| Compound | Case | Theory | Remark | Molecular ΔE_ads (negative for binding) [eV] |
|---|---|---|---|---|
| clean platinum (111) surface | tetrakis(dimethylamido)hafnium adsorbed on a full inhibitor layer of 3-hexyne (bound by hexyne → C6H9* + ½ H2; 3.0 per nm²), less one molecule per cell,, cell footprint 1.67 nm² | optB88-vdW//r2SCAN+rVV10 | not checked against measurements | -1.24 |